Computed values

| crystal | symmetry | system | method | result |
|---|---|---|---|---|
| Ti₂W₂VN₅ | I4mm, no. 107 | in the Ti₂Nb₂VN₅ lattice | RPBE | mean density of states in a window of roughly ±0.2 eV centred on E_F 0.507 states/eV per atom |
| Au₃In | P-6m2, no. 187 | - | PBEsol | mean density of states in a window of roughly ±0.2 eV centred on E_F 0.262 states/eV per atom; energy relative to the P-3m1 phase 6.83 meV/atom |